parallel bilayer of GaS in AbbA AbbA stacking, stacking written from the bottom layer up, anion sites capitalized / rev-vdW-DF2 (remark: not checked against measurements; sensitive to the choice of valence shells) / energy relative to AbbA BccB stacking 62.60 meV per unit cell / interlayer spacing between the facing atomic planes 3.744 Å
bilayer of GaSe-type In2SSe (Se-In-In-S from the bottom) on InSe midway between AbbA BccB and AbbA CaaC stacking, stacking notation starts at the bottom, capitals mark anions, common in-plane lattice imposed on the layers / r2SCAN+rVV10 (remark: not checked against measurements) / energy relative to AbbA BccB stacking 17.53 meV per unit cell / interlayer spacing between the facing atomic planes 3.272 Å / electrostatic potential step (vacuum above minus below) -174.8 mV
parallel bilayer of InSe in AbbA AbbA stacking, under -1% biaxial strain, stacking listed bottom to top, anions in uppercase / optB86b-vdW (remark: not checked against measurements; sensitive to the choice of valence shells) / energy relative to AbbA BccB stacking 87.73 meV per unit cell / interlayer spacing between the facing atomic planes 3.761 Å
parallel bilayer of GaSe-type AlTe on InSe midway between AbbA BccB and AbbA CaaC stacking, stacking notation starts at the bottom, capitals mark anions, common in-plane lattice imposed on the layers / r2SCAN+rVV10 (remark: not checked against measurements) / energy relative to AbbA BccB stacking 18.35 meV per unit cell / interlayer spacing between the facing atomic planes 3.490 Å / electrostatic potential step (vacuum above minus below) 99.3 mV
a parallel bilayer of GaSe midway between AbbA BccB and AbbA CaaC stacking, sites lettered from the bottom, anions in capitals / rev-vdW-DF2 (remark: not checked against measurements; sensitive to the choice of valence shells) / energy relative to AbbA BccB stacking 14.39 meV per unit cell / interlayer spacing between the facing atomic planes 3.332 Å